{"formula": "a-InGaZnO (In:Ga:Zn = 1:1:4)", "case": "O atom (neighbours Zn at 1.96 Å (which has 4 O), Zn at 2.04 Å (5 O), In at 2.07 Å (5 O), Zn at 2.08 Å (4 O); 2.49 Å from the defect) at interstitial H (charge -1; as H on metal; nearest metals Ga at 1.5 Å, Ga at 2.3 Å, Zn at 2.5 Å, Zn at 3.0 Å and Ga at 3.1 Å)", "xc": "HSE06 ΔSCF on r2SCAN geometries", "remark": "not checked against measurements; a learned potential made the glass; usually not the lowest form at this charge; without the cell's charged background, about 0.2 eV higher per unit of positive charge", "core-level O 1s binding-energy shift (relative to its element's mean in the defect-free film) [eV]": -0.66}
{"formula": "a-Al2O3 with OH coverage of 7.2 nm⁻²", "case": "O atom (bonded to H and C, and to Al of the surface) of intact adsorbed BuOH, coverage = 0.90/nm2", "xc": "r2SCAN ΔSCF on r2SCAN+rVV10 geometries", "remark": "not checked against measurements; one small patch, and a learned potential made the glass; the surface is metastable, as it has a lower form", "core-level O 1s binding-energy shift (relative to O bonded to H and C in gaseous BuOH) [eV]": 0.85, "initial-state part of the O 1s shift (relative to O bonded to H and C in gaseous BuOH) [eV]": 2.09, "final-state (screening) part of the O 1s shift (relative to O bonded to H and C in gaseous BuOH) [eV]": -1.24}
{"formula": "pristine Cu(111)", "case": "O atom (bonded to S, and to Cu of the surface) of intact adsorbed SO2, coverage = 1.14/nm2", "xc": "r2SCAN ΔSCF on r2SCAN+rVV10 geometries", "remark": "not checked against measurements", "core-level O 1s binding-energy shift (relative to O bonded to S in gaseous SO2, after adding the adsorbate-free surface's work function) [eV]": -4.87, "initial-state part of the O 1s shift (relative to O bonded to S in gaseous SO2, after adding the adsorbate-free surface's work function) [eV]": -0.80, "final-state (screening) part of the O 1s shift (relative to O bonded to S in gaseous SO2, after adding the adsorbate-free surface's work function) [eV]": -4.07}
{"formula": "amorphous In-Ga-Zn oxide (In:Ga:Zn = 5:1:3)", "case": "O atom (of a hydroxyl; neighbours In at 2.18 Å (which has 6 O), In at 2.20 Å (5 O), Zn at 2.33 Å (5 O); H at 0.983 Å; 0.98 Å from the defect) at interstitial H (charge +1; as a hydroxyl; nearest metals In at 2.5 Å, In at 2.7 Å, Zn at 2.8 Å, In at 2.9 Å and In at 3.0 Å)", "xc": "HSE06 ΔSCF on r2SCAN geometries", "remark": "a learned potential made the glass; without the cell's charged background, about 0.2 eV higher per unit of positive charge", "core-level O 1s binding-energy shift (relative to its element's mean in the defect-free film) [eV]": 1.72}
{"formula": "amorphous In-Ga-Zn oxide (In:Ga:Zn = 1:1:2)", "case": "O atom (neighbours Ga at 1.86 Å (which has 4 O), Zn at 2.06 Å (4 O), In at 2.12 Å (6 O), In at 2.23 Å (6 O)), defect-free, quenched sample 5", "xc": "r2SCAN ΔSCF", "remark": "not checked against measurements; a learned potential made the glass", "core-level O 1s binding-energy shift (relative to its element's mean in the defect-free film) [eV]": 0.44}
{"formula": "InGaZnO4", "sg": "P2/m", "case": "Hf on In's site next to Li on Zn's site, Ga and Zn ordered in rows, charge 0, on the In site with 6 O at 2.17 to 2.23 Å, atom: O with 1 Li at 1.99 Å, 1 Hf at 2.03 Å and 2 In at 2.13 to 2.15 Å, 2.0 Å from the defect", "xc": "HSE06 ΔSCF on r2SCAN geometries", "remark": "such values missed their lab check", "core-level O 1s binding-energy shift (relative to the same site in the perfect crystal) [eV]": -0.27, "core-level O 1s binding-energy shift (relative to the mean over O's sites in the perfect crystal) [eV]": -0.51}
{"formula": "tetragonal SrTiO3", "case": "oxygen–strontium divacancy (v_O–v_Sr), charge 0, on the O site with 2 Ti at 1.96 Å and 4 Sr at 2.67 to 2.85 Å, atom: O with 2 Ti at 1.91 to 1.96 Å and 3 Sr at 2.74 to 2.81 Å, 2.8 Å from the defect", "xc": "PBEsol ΔSCF on r2SCAN geometries", "remark": "such values missed their lab check", "core-level O 1s binding-energy shift (relative to the same site in the perfect crystal) [eV]": 0.14, "core-level O 1s binding-energy shift (relative to the mean over O's sites in the perfect crystal) [eV]": 0.14}
{"formula": "a-InGaZnO (In:Ga:Zn = 3:2:1)", "case": "O atom (neighbours In at 2.16 Å (which has 5 O), In at 2.17 Å (6 O), In at 2.28 Å (4 O), In at 2.59 Å (5 O); 3.4 Å from the defect) at an O vacancy (charge 0; the missing O was bonded to 2 In and 2 Ga; nearest metals In at 2.1 Å, In at 2.1 Å, Ga at 2.1 Å, Ga at 2.4 Å and In at 3.5 Å)", "xc": "r2SCAN ΔSCF", "remark": "not checked against measurements; a learned potential made the glass", "core-level O 1s binding-energy shift (relative to its element's mean in the defect-free film) [eV]": -1.23}
{"formula": "non-crystalline HfO2 confined between the (001) faces of two TiN electrodes", "case": "O atom (bonded to 3 Hf at 2.06 to 2.07 Å; 4.1 Å into the amorphous HfO2 from the electrode's outer plane) in a stack", "xc": "LAK ΔSCF on r2SCAN geometries", "remark": "atoms' shifts narrowly missed their lab check; one small model of the interface; the stack has a lower, rebuilt form; the shift's zero is unsure by a few tenths of an eV", "core-level O 1s binding-energy shift (relative to the mean line 3 to 5.5 Å from the metal in the amorphous HfO2) [eV]": -0.08}
{"formula": "rutile SnO2", "case": "Sb–Zn defect pair (Sb_Sn–Zn_Sn), charge -1, atom: O with 1 Sb at 1.94 Å, 1 Sn at 2.04 Å and 1 Zn at 2.18 Å, 1.9 Å from the defect", "xc": "PBEsol ΔSCF on r2SCAN geometries", "remark": "such values missed their lab check", "core-level O 1s binding-energy shift (relative to the perfect crystal) [eV]": -0.59}
{"formula": "glassy In2O3", "case": "O atom (neighbours In at 2.06 Å (which has 6 O), In at 2.07 Å (5 O), In at 2.23 Å (6 O)), pristine, quenched model 4", "xc": "LAK ΔSCF on r2SCAN geometries", "remark": "not checked against measurements; a learned potential made the glass", "core-level O 1s binding-energy shift (relative to its element's mean in the defect-free film) [eV]": -0.24}
{"formula": "monoclinic HfO2(001) on amorphous SiO2", "case": "O atom (bonded to 1 Si at 1.67 Å and 2 Hf at 2.10 to 2.11 Å; 2.3 Å from the defect's centre; 0.3 Å into the monoclinic HfO2 from the interface) at an O vacancy (charge +1; spin moment 1 μB; 2.6 Å into the monoclinic HfO2 from the interface) in a stack", "xc": "r2SCAN ΔSCF on HSE06 geometries", "remark": "atoms' shifts narrowly missed their lab check; one small model of the interface; the mean of any spin-split line", "core-level O 1s binding-energy shift (relative to the mean line inside the monoclinic HfO2 without the defect) [eV]": 1.10}
{"formula": "alpha-quartz SiO2", "sg": "P3221", "case": "C on Si's site next to Mg on Si's site, charge -2, atom: O with 1 C at 1.28 Å and 1 Mg at 1.93 Å, 1.3 Å from the defect", "xc": "PBEsol ΔSCF on r2SCAN geometries", "remark": "such values missed their lab check", "core-level O 1s binding-energy shift (relative to the perfect crystal) [eV]": -3.06}
{"formula": "amorphous Al2O3 on (-201) β-Ga2O3", "case": "O atom (bonded to 3 Ga at 1.82 to 1.90 Å; 1.1 Å into the β-Ga2O3 from the interface) in a stack", "xc": "HSE06 ΔSCF", "remark": "atoms' shifts narrowly missed their lab check; one small model of the interface; the glass has partly ordered", "core-level O 1s binding-energy shift (relative to the mean line inside the β-Ga2O3) [eV]": 0.26}
{"formula": "(110) silicon with HfO2 over an interlayer of SiO2", "case": "O atom (bonded to 1 H at 0.97 Å, 1 Si at 1.71 Å and 1 Hf at 2.17 Å; bonded to the added H; 1.4 Å into the amorphous SiO2 from the SiO2/HfO2 interface nearest the channel's lower face) at interstitial H (charge +1; 1.5 Å into the amorphous SiO2 from the SiO2/HfO2 interface nearest the channel's lower face) in a stack", "xc": "r2SCAN ΔSCF on HSE06 geometries", "remark": "atoms' shifts narrowly missed their lab check; one small model of the interface; a final state kept from drawing electrons into an empty level", "core-level O 1s binding-energy shift (relative to the same atom without the defect) [eV]": 3.77}
{"formula": "a-InGaZnO (In:Ga:Zn = 1:3:6)", "case": "O atom (neighbours Ga at 1.79 Å (which has 4 O), Zn at 1.89 Å (4 O), Zn at 1.97 Å (5 O)), pristine, quenched model 2", "xc": "r2SCAN ΔSCF", "remark": "not checked against measurements; a learned potential made the glass", "core-level O 1s binding-energy shift (relative to its element's mean in the defect-free film) [eV]": -0.10}
{"formula": "hydroxylated m-HfO2(-111) with terminal and bridging OH coverages of 2.3 and 2.3 nm⁻²", "case": "O atom (in C3H9HfO3; bonded to C and Hf, and to Hf of the surface; one of 2 alike) of the adsorbed product of the step O-H* + Hf(OMe)4 → O-Hf(OMe)3* + MeOH, coverage = 0.76/nm2", "xc": "HSE06 ΔSCF on r2SCAN+rVV10 geometries", "remark": "not checked against measurements; the product may have lower forms", "core-level O 1s binding-energy shift (relative to O bonded to C and Hf in gaseous Hf(OMe)4) [eV]": 0.07}
{"formula": "orthorhombic-phase Hf0.5Zr0.5O2 layer contacted on both sides by tungsten (001)", "case": "O atom (bonded to 1 Zr at 1.90 Å and 1 W at 1.91 Å with an angle of 142°; 1.7 Å into the orthorhombic Hf0.5Zr0.5O2 from the electrode's outer plane that the polarization points away from) in a stack", "xc": "PBEsol ΔSCF on r2SCAN geometries", "remark": "atoms' shifts narrowly missed their lab check; one small model of the interface; the shift's zero is unsure by a few tenths of an eV", "core-level O 1s binding-energy shift (relative to the mean line 3 to 5.5 Å from the metal in the orthorhombic Hf0.5Zr0.5O2) [eV]": -0.27, "initial-state part of the O 1s shift (relative to the mean line 3 to 5.5 Å from the metal in the orthorhombic Hf0.5Zr0.5O2) [eV]": 0.22, "final-state (screening) part of the O 1s shift (relative to the mean line 3 to 5.5 Å from the metal in the orthorhombic Hf0.5Zr0.5O2) [eV]": -0.49}
{"formula": "a-InGaZnO (In:Ga:Zn = 5:1:6)", "case": "O atom (neighbours Ga at 1.86 Å (which has 4 O), In at 2.12 Å (5 O), In at 2.28 Å (6 O), In at 2.47 Å (5 O); 2.33 Å from the defect) at interstitial H (charge -1; as H on metal; nearest metals In at 1.9 Å, Zn at 1.9 Å, Zn at 2.4 Å, In at 2.5 Å and Ga at 3.2 Å)", "xc": "r2SCAN ΔSCF", "remark": "not checked against measurements; a learned potential made the glass; usually not the lowest form at this charge; without the cell's charged background, about 0.2 eV higher per unit of positive charge", "core-level O 1s binding-energy shift (relative to its element's mean in the defect-free film) [eV]": 0.17}
{"formula": "In-Ga-O in the amorphous phase (In:Ga at. ratio 1:1)", "case": "hydroxyl's O at interstitial H (charge +1)", "xc": "HSE06 ΔSCF on r2SCAN geometries", "remark": "a learned potential made the glass; without the cell's charged background, about 0.2 eV higher per unit of positive charge; some sites include a lasting rearrangement of the glass", "core-level O 1s binding-energy shift (relative to its element's mean in the defect-free film, mean over 16 sites) [eV]": 1.32, "core-level O 1s binding-energy shift (relative to its element's mean in the defect-free film, lowest of 16 sites) [eV]": 0.50, "core-level O 1s binding-energy shift (relative to its element's mean in the defect-free film, highest of 16 sites) [eV]": 2.13, "core-level O 1s binding-energy shift (relative to its element's mean in the defect-free film, mean over the 3 sites where it's bonded to 2 In) [eV]": 1.05, "core-level O 1s binding-energy shift (relative to its element's mean in the defect-free film, mean over the 5 sites where it's bonded to 2 In and 1 Ga) [eV]": 1.58, "core-level O 1s binding-energy shift (relative to its element's mean in the defect-free film, mean over the 3 sites where it's bonded to 3 In) [eV]": 1.42}
{"formula": "In-Zn-O in the amorphous phase (In:Zn at. ratio 1:3)", "case": "hydroxyl's O at interstitial H (charge +1)", "xc": "LAK ΔSCF on r2SCAN geometries", "remark": "a learned potential made the glass; without the cell's charged background, about 0.2 eV higher per unit of positive charge; some sites include a lasting rearrangement of the glass", "core-level O 1s binding-energy shift (relative to its element's mean in the defect-free film, mean over 15 sites) [eV]": 1.56, "core-level O 1s binding-energy shift (relative to its element's mean in the defect-free film, lowest of 15 sites) [eV]": 0.91, "core-level O 1s binding-energy shift (relative to its element's mean in the defect-free film, highest of 15 sites) [eV]": 2.25, "core-level O 1s binding-energy shift (relative to its element's mean in the defect-free film, mean over the 3 sites where it's bonded to 1 In and 2 Zn) [eV]": 1.75, "core-level O 1s binding-energy shift (relative to its element's mean in the defect-free film, mean over the 9 sites where it's bonded to 3 Zn) [eV]": 1.65}
{"formula": "4H-SiC(0001) surface with each topmost Si atom capped by one H atom", "case": "O atom (in OH; bonded to H, and to Si of the surface; donating an H bond to O) of reacted O3 (split into OH (with H from the slab, on Si) and HO2 (with H from the slab, on Si)), coverage = 1.02/nm2", "xc": "r2SCAN ΔSCF on r2SCAN+rVV10 geometries", "remark": "not checked against measurements; other products may be lower", "core-level O 1s binding-energy shift (relative to O bonded to O in gaseous O3) [eV]": -4.80, "initial-state part of the O 1s shift (relative to O bonded to O in gaseous O3) [eV]": -3.01, "final-state (screening) part of the O 1s shift (relative to O bonded to O in gaseous O3) [eV]": -1.79}
{"formula": "a-InGaZnO (In:Ga:Zn = 2:1:2)", "case": "O atom (neighbours Zn at 1.99 Å (which has 3 O), Zn at 2.00 Å (4 O), Zn at 2.01 Å (5 O), In at 2.27 Å (5 O); 2.97 Å from the defect) at an O vacancy holding one H (charge -1; as H on metal; the missing O was bonded to 1 In, 1 Ga and 1 Zn; nearest metals Ga at 1.9 Å, Zn at 1.9 Å, In at 2.2 Å, In at 3.5 Å and Ga at 3.5 Å)", "xc": "r2SCAN ΔSCF", "remark": "not checked against measurements; a learned potential made the glass; it may ionize in a larger cell; metals trap two of the electrons, and in HSE06 such forms are almost never as stable as charge +1; without the cell's charged background, about 0.2 eV higher per unit of positive charge", "core-level O 1s binding-energy shift (relative to its element's mean in the defect-free film) [eV]": -0.14}
{"formula": "amorphous Al2O3 on amorphous InGaZnO4", "case": "O atom (bonded to 1 Ga at 1.92 Å, 2 Zn at 1.99 to 2.17 Å and 1 In at 2.29 Å; 2.4 Å from the defect's centre; 5.0 Å into the amorphous InGaZnO4 from the interface) at an O vacancy (charge +2; 6.4 Å into the amorphous InGaZnO4 from the interface) in a stack", "xc": "HSE06 ΔSCF", "remark": "atoms' shifts narrowly missed their lab check; one small model of the interface; includes a wider rearrangement of the stack; atoms move off their sites; the defect has rebonded away from its first site", "core-level O 1s binding-energy shift (relative to the same atom without the defect) [eV]": 1.20}
{"formula": "pristine (010) facet of Pnma NiSi (smallest lattice constant b)", "case": "O atom (bonded to C, and to Si of the surface) of intact adsorbed acetic acid, coverage = 0.89/nm2", "xc": "r2SCAN ΔSCF on r2SCAN+rVV10 geometries", "remark": "not checked against measurements; the thin slab distorts; the surface is metastable, as it has a lower form; at best metastable, as a reacted form is lower", "core-level O 1s binding-energy shift (relative to O bonded to C in gaseous AcOH, after adding the adsorbate-free surface's work function) [eV]": -1.86, "initial-state part of the O 1s shift (relative to O bonded to C in gaseous AcOH, after adding the adsorbate-free surface's work function) [eV]": 1.34, "final-state (screening) part of the O 1s shift (relative to O bonded to C in gaseous AcOH, after adding the adsorbate-free surface's work function) [eV]": -3.20}
{"formula": "Ga-Zn-O in the amorphous phase (Ga:Zn at. ratio 1:5)", "case": "O atom (of a hydroxyl; neighbours Zn at 2.01 Å (which has 4 O), Zn at 2.09 Å (4 O), Zn at 2.18 Å (4 O); H at 0.969 Å; 0.97 Å from the defect) at interstitial H (charge +1; as a hydroxyl; nearest metals Zn at 2.6 Å, Zn at 2.7 Å, Zn at 2.8 Å, Zn at 3.0 Å and Zn at 3.0 Å)", "xc": "HSE06 ΔSCF on r2SCAN geometries", "remark": "a learned potential made the glass; includes a lasting rearrangement of the glass; without the cell's charged background, about 0.2 eV higher per unit of positive charge", "core-level O 1s binding-energy shift (relative to its element's mean in the defect-free film) [eV]": 1.65}
{"formula": "In-Ga-O in the amorphous phase (In:Ga at. ratio 1:5)", "case": "O atom (of a hydroxyl; neighbours Ga at 1.88 Å (which has 4 O), In at 2.14 Å (6 O); H at 0.973 Å; 0.97 Å from the defect) at interstitial H (charge +1; as a hydroxyl; nearest metals Ga at 2.4 Å, Ga at 2.6 Å, In at 2.7 Å, Ga at 2.9 Å and Ga at 3.6 Å)", "xc": "HSE06 ΔSCF on r2SCAN geometries", "remark": "a learned potential made the glass; without the cell's charged background, about 0.2 eV higher per unit of positive charge", "core-level O 1s binding-energy shift (relative to its element's mean in the defect-free film) [eV]": 1.62}
{"formula": "Si", "case": "Sb–O defect pair (Sb_Si–O_i), charge +1, atom: O with 2 Si at 1.60 to 1.62 Å, part of the defect", "xc": "HSE06 ΔSCF on r2SCAN geometries", "remark": "such values missed their lab check; one k-point can split like atoms by about 0.3 eV", "core-level O 1s binding-energy shift (relative to interstitial O at charge 0) [eV]": 0.46}
{"formula": "SiO2 on relaxed Si0.75Ge0.25(001)", "case": "O atom (bonded to 2 Si at 1.61 Å with an angle of 164°; 5.8 Å into the amorphous SiO2 from the interface) in a stack", "xc": "PBEsol ΔSCF on HSE06 geometries", "remark": "atoms' shifts narrowly missed their lab check; one small model of the interface; the alloy is an ordered stand-in", "core-level O 1s binding-energy shift (relative to the mean line inside the amorphous SiO2) [eV]": -0.07, "initial-state part of the O 1s shift (relative to the mean line inside the amorphous SiO2) [eV]": -0.02, "final-state (screening) part of the O 1s shift (relative to the mean line inside the amorphous SiO2) [eV]": -0.05}
{"formula": "SiO2-covered Si(001)", "case": "O atom (bonded to 2 Si at 1.62 to 1.66 Å with an angle of 156°; 2.5 Å from the defect's centre; 0.3 Å into the amorphous SiO2 from the interface) at an O vacancy (charge 0; 0.5 Å into the amorphous SiO2 from the interface) in a stack", "xc": "HSE06 ΔSCF", "remark": "atoms' shifts narrowly missed their lab check; one small model of the interface", "core-level O 1s binding-energy shift (relative to the mean line inside the amorphous SiO2 without the defect) [eV]": -1.26}
{"formula": "amorphous Ga-Zn oxide (Ga:Zn = 1:2)", "case": "O atom (neighbours Ga at 1.86 Å (which has 4 O), Zn at 1.95 Å (4 O), Zn at 1.97 Å (4 O), Zn at 2.20 Å (4 O)), defect-free, quenched sample 2", "xc": "LAK ΔSCF on r2SCAN geometries", "remark": "not checked against measurements; a learned potential made the glass", "core-level O 1s binding-energy shift (relative to its element's mean in the defect-free film) [eV]": 0.35}
{"formula": "monoclinic ZrO2", "sg": "#14", "case": "interstitial Zr, charge 0, atom: O with 4 Zr at 2.14 to 2.22 Å, 2.2 Å from the defect", "xc": "r2SCAN ΔSCF", "remark": "such values missed their lab check", "core-level O 1s binding-energy shift (relative to the same site in the perfect crystal) [eV]": 0.12, "core-level O 1s binding-energy shift (relative to the mean over O's sites in the perfect crystal) [eV]": -0.10, "initial-state part of the O 1s shift (relative to the same site in the perfect crystal) [eV]": 0.34, "final-state (screening) part of the O 1s shift (relative to the same site in the perfect crystal) [eV]": -0.22}